crystal; space group; method; remark; result
HfTiS4; C2/m, No. 12; r2SCAN+D3(BJ); -; directionally averaged hole effective mass (harmonic mean) 0.648 m_e
Sr3Tl; P4/mmm, No. 123; DFT-PBEsol; -; "mean Fermi velocity ⟨vF⟩ 3.116 10⁵ m/s; GH 11.94 GPa; E_Hill 29.36 GPa; elastic stiffness constant C11 37.42 GPa; elastic stiffness constant C12 6.87 GPa; elastic stiffness constant C13 12.72 GPa"
BaAg2GeSi; I4mm, No. 107; PET-OMat-S (machine-learned potential); -; volume 23 A^3/atom
ZrMnPt2; P4/mmm, No. 123; DFT-PBEsol; without LO-TO splitting; highest Γ-point phonon frequency 233 1/cm